DFT results

InGaN2 (indium gallium nitride) (R-3m) by PBE → shear modulus (VRH average) 54.97 GPa, Hill Young's modulus E_H 149.6 GPa, C11 270.8 GPa, C12 179.9 GPa, C13 80.97 GPa